Computed values

Crystal	Symmetry	Theory	Remark	Result
CrMg2O8S	Amm2, no. 38	PBEsol	doubtful	hole effective mass mh* harmonically averaged over directions 1.881 m0
GeSn5	P3m1, no. 156	LDA	doubtful: it includes the strain energy of another functional's geometry	formation energy per atom 0.03 eV atom⁻¹